Ni2Y3Si3 (space group Cmcm) by r2SCAN => volume 18.2 Å3/atom